Simulation summary

WMoTe3S, sheet by optB88-vdW (remark: doubtful: it includes the strain energy of another functional's geometry) → alloy formation energy referenced to the corresponding WMoTe$_4$ and WMoS$_4$ sheets -14.37 meV atom⁻¹